Computed values

Calculations on the band of the rock of CH3 bonded to Si (mixed with the antisymmetric Si-C stretch of CH3 bonded to Si; the 2nd highest in wavenumber of 3 such; 2 modes per cell) at the reacting site before the step O-SiMe3* + Sn(NMe2)4 → O-Sn(NMe2)3* + SiMe3(NMe2) (earlier: SiMe3(NMe2) binds at O-H and loses NMe2 as HNMe2) on α-cristobalite SiO2(101) surface with 4.9 single silanol groups per nm² (1.6 nm² supercell) with r2SCAN+rVV10 (remark: such values missed their lab check in r2SCAN+rVV10) yield an ω_harm (lowest mode of the band) of 758 cm⁻¹ and a harmonic vibrational frequency of the band's highest mode of 768 cm⁻¹.
With r2SCAN+rVV10, we obtain for the band of the rock of CH3 bonded to Si (mixed with the antisymmetric Si-C stretch of CH3 bonded to Si; the lower in wavenumber of 2 such; 2 modes per cell) at the reacting site after the step SiMe3(NMe2) → SiMe3* + NMe2* on clean (-111) surface of ZrO2 in the monoclinic phase (1.3 nm² supercell) (remark: such values missed their lab check in r2SCAN+rVV10; the product may have lower forms) an ω_harm (lowest mode of the band) of 750 cm⁻¹ and a harmonic vibrational frequency of the band's highest mode of 756 cm⁻¹.
With r2SCAN+rVV10, we obtain for the band of the bend of SiH bonded to Ge and two Si (2 modes per cell) at the reacting site after the step BH3(g) → BH2* + H* (at two bonded surface atoms (bare Ge and bare Ge)) on otherwise hydrogen-covered silicon (110) face (1.3 nm² supercell) (remark: the product may have lower forms) an ω_harm (lowest mode of the band) of 621 cm⁻¹ and a harmonic vibrational frequency of the band's highest mode of 628 cm⁻¹.
With r2SCAN+rVV10, we obtain for the band of the scissor of NH2 bonded to Al (the lower in wavenumber of 2 such; 2 modes per cell) at the reacting site after the step N-H* + N-Hf(NH2)3* → (N)2Hf(NH2)2* + NH3 (earlier: HfCl4 binds at N-H and loses Cl as HCl, then NH3 replaces the grafted group's Cl with NH2, releasing HCl (three times)) on AlN(10-10) with 1 ML NH2 atop surface Al and 1 ML H atop surface N (one per site) (0.9 nm² supercell) (remark: the product may have lower forms) an ω_harm (lowest mode of the band) of 1500 cm⁻¹ and a harmonic vibrational frequency of the band's highest mode of 1506 cm⁻¹.
Calculations on the band of the bend of GeH bonded to three Ge (8 modes per cell) at the reacting site after the step Ge-H* + SiMe3(NMe2) → Ge-SiMe3* + HNMe2 on H–Ge(111) (one Ge–H bond per surface Ge) (1.2 nm² supercell) with r2SCAN+rVV10 (remark: the product may have lower forms) yield an ω_harm (lowest mode of the band) of 566 cm⁻¹ and a harmonic vibrational frequency of the band's highest mode of 608 cm⁻¹.
With r2SCAN+rVV10, we obtain for the band of the rock of CH3 bonded to three Ru (6 modes per cell) at the reacting site after the step AlMe2* → AlMe* + Me* (earlier: AlMe3 monomer dissociates at its bond to Me) on uncovered (0001) face of ruthenium (1.0 nm² supercell) (remark: such values missed their lab check in r2SCAN+rVV10; one Me had left the Al atom beforehand, which the equation doesn't show; the product may have lower forms) an ω_harm (lowest mode of the band) of 430 cm⁻¹ and a harmonic vibrational frequency of the band's highest mode of 481 cm⁻¹.
Calculations on the band of the antisymmetric C-H stretch of CH3 bonded to Si (6 modes per cell) at the reacting site before the step O-SiMe3* + AlMe3 → O-AlMe2* + SiMe4 (earlier: SiMe3(NMe2) binds at O-H and loses NMe2 as HNMe2) on hydroxylated α-Al2O3(0001), with 15.3 bridging OH per nm² (1.4 nm² cell) with r2SCAN+rVV10 (remark: such values missed their lab check in r2SCAN+rVV10) yield an ω_harm (lowest mode of the band) of 3071 cm⁻¹ and a harmonic vibrational frequency of the band's highest mode of 3098 cm⁻¹.
With r2SCAN+rVV10, we obtain for the band of the symmetric C-H stretch of CH3 bonded to N (2 modes per cell) at the reacting site after the step SiMe3(NMe2) → SiMe3* + NMe2* on uncovered (111) face of silver (1.2 nm² supercell) (remark: such values missed their lab check in r2SCAN+rVV10; the product may have lower forms) an ω_harm (lowest mode of the band) of 2900 cm⁻¹ and a harmonic vibrational frequency of the band's highest mode of 2904 cm⁻¹.